Calculated properties

monoclinic GeSi₂N₄ (Pm) / SevenNet-0 (machine-learned potential) / formation energy: -0.80 eV atom⁻¹
LaFe4P12 (Im-3) / DFT (PBE) / formation energy: -0.64 eV atom⁻¹
CdPbSeTe (P3m1) / revPBE+D3(BJ) / formation energy: -0.24 eV atom⁻¹
Al6P3As2Sb (Cm) / r2SCAN meta-GGA / formation energy: -0.59 eV atom⁻¹
orthorhombic MoAg (Cmmm) / PET-OMAD-S (machine-learned potential) / formation energy: 0.47 eV atom⁻¹
orthorhombic Ag₅NS₄Cl₂ (Amm2) / r2SCAN meta-GGA (remark: doubtful: it includes the strain energy of another functional's geometry) / formation energy: -0.02 eV atom⁻¹
monoclinic MoCu₅ (Cm) / DFT (PBE) (remark: doubtful: it includes the strain energy of another functional's geometry) / formation energy: 0.24 eV atom⁻¹
trigonal ordered Mg₀.₇₅Zn₀.₂₅S (P3m1) / PW91 / formation energy: -1.39 eV atom⁻¹
ScAl2InO6 (R3) / DFT (PBE) (remark: doubtful: it includes the strain energy of another functional's geometry) / formation energy: -2.68 eV atom⁻¹
tetragonal ordered InSb₀.₅As₀.₅ (P4mm) / DFT-LDA / formation energy: 0.02 eV atom⁻¹
monoclinic NiSnBi₂O₈ (C2/m) / DFT-LDA (remark: doubtful: it includes the strain energy of another functional's geometry) / formation energy: -1.18 eV atom⁻¹
cubic ordered SrW₀.₅Mo₀.₅O₃ (Fm3̄m) / r2SCAN meta-GGA / formation energy: -2.64 eV atom⁻¹